Simulation summary

With MACE-MPA-0 (machine-learned potential), we obtain for GaInSc₂O₆ [R-3] (R-3 atomic arrangement with 33% mixed pairs) a total energy with respect to the R-3 configuration with 67% unlike-atom pairs of -36.33 meV atom⁻¹.